First-principles data

Calculations on single-layer SnS supported on NbC (100) with r2SCAN+rVV10 with HSE06 band edges (remark: this method failed a lab check: a barrier's change between two contacts, against spectra) yield a Schottky barrier to the conduction band of 0.613 eV and a Schottky barrier to the valence band of 1.525 eV.

With r2SCAN+rVV10 with HSE06 band edges, we obtain for P42/mnm RuO2(101) on P-3m1 Pr2O2Se(0001) (remark: this method failed a lab check: a barrier's change between two metals on one substrate; 4f levels left out) a Schottky barrier to the conduction band of 2.25 eV and a Schottky barrier to the valence band of 0.75 eV.

With r2SCAN with HSE06 band edges, we obtain for the c-BN (001)–MnPt3 interface (remark: this method failed its lab check) a Schottky barrier to the conduction band of 3.03 eV and a Schottky barrier to the valence band of 2.75 eV.

Calculations on trigonal GeO2 (10-11) contacted by Nb3Pt (110) with r2SCAN+rVV10 with HSE06 band edges (remark: this method failed a lab check: a barrier's change between two metals on one substrate) yield a Schottky barrier to the conduction band of 0.27 eV and a Schottky barrier to the valence band of 5.16 eV.

Calculations on the AlN (000-1)–YAu interface with r2SCAN with HSE06 band edges (remark: this method failed its lab check) yield a Schottky barrier to the conduction band of 2.02 eV and a Schottky barrier to the valence band of 3.59 eV.

Calculations on ScAlN2 (100) [wurtzite (11-20)] contacted by Ni2Si (001) with r2SCAN+rVV10 with HSE06 band edges (remark: this method failed a lab check: a barrier's change between two metals on one substrate) yield a Schottky barrier to the conduction band of 2.51 eV and a Schottky barrier to the valence band of 1.70 eV.

With r2SCAN with HSE06 band edges, we obtain for the AlN (0001)–RhBi interface (remark: this method failed its lab check) a Schottky barrier to the conduction band of 1.94 eV and a Schottky barrier to the valence band of 3.66 eV.

With r2SCAN+rVV10 with HSE06 band edges, we obtain for Fm-3m LaS(100) on P-4m2 AlInAs2(001) [zincblende (100)] (remark: this method failed a lab check: a barrier's change between two metals on one substrate) a Schottky barrier to the conduction band of 0.15 eV and a Schottky barrier to the valence band of 1.25 eV.

Calculations on Ba2NF (10-14) contacted by RuAl (110) with r2SCAN+rVV10 with HSE06 band edges (remark: this method failed a lab check: a barrier's change between two metals on one substrate) yield a Schottky barrier to the conduction band of 0.18 eV and a Schottky barrier to the valence band of 1.66 eV.

Calculations on Mg-terminated KMgF3 (001) with a Pt (111) overlayer with r2SCAN+rVV10 with HSE06 band edges yield a Schottky barrier to the conduction band of 5.66 eV.

With r2SCAN+rVV10 with HSE06 band edges, we obtain for SrF2 (110) with a Pd (111) overlayer a Schottky barrier to the conduction band of 4.85 eV.

Calculations on 4H SiC (10-10) contacted by Nb3B4 (001) with r2SCAN+rVV10 with HSE06 band edges (remark: this method failed a lab check: a barrier's change between two metals on one substrate) yield a Schottky barrier to the conduction band of 1.58 eV and a Schottky barrier to the valence band of 1.56 eV.